Computed values

formula	symmetry	functional	bulk modulus B [GPa]
Mg2SeBr2	No. 166	r2SCAN+rVV10	29